Calculated properties

* alpha-Al₂O₃ (space group R-3c), Pd-for-Al substitution (Pd(Al)), charge -1, spin 1, about C3 symmetry, nucleus: Al with 6 O at 1.84 to 2.01 Å, 2.8 Å from the atom with the most spin, mean of 3 alike: PBEsol on HSE06 geometries (remark: the isotropic part lacks core polarization) ²⁷Al isotropic hyperfine coupling constant -3.13 MHz, axial part b of the aluminum-27 hyperfine interaction (A∥ = A_iso + 2b) 0.63 MHz
* pre-abstraction complex for MoCl₄ + SiCl₃ → MoCl₃ + SiCl₄ (gas phase), spin multiplicity 4: ωB97X-D3(BJ) r_Mo–Cl (bond cleaved in the reaction) 2.24 Å, Mayer bond order of the Mo–Cl bond broken in the reaction 1.08, Si–Cl separation for the bond created by the reaction 3.14 Å, Si-Cl MBO (bond formed on reaction) 0.06
* ordered Mg₀.₇₅Cd₀.₂₅Te (space group P-43m), Zr-for-Cd substitution (Zr(Cd)), ordered alloy: r2SCAN+rVV10 with HSE06 band edges (remark: such peaks were too low in GaN) luminescence peak if a centre of charge +2 captures an electron radiatively 1.38 eV
* ZrO₂ (polar orthorhombic, No. 29) doped with Ba and Nb on 3.12% and 6.25% of the cation sites respectively, zero stress, single Zr₂₉Nb₂BaO₆₄ SQS, homogeneous polarization switching via Pbcm, O ions crossing the cation planes: r²SCAN (remark: not checked against measurements) ferroelectric switching barrier 123.8 meV per formula unit, ΔE(reversed − initial), same dopant site occupancy -1.4 meV per formula unit, Psp (half the switching charge along c) 67.9 μC/cm²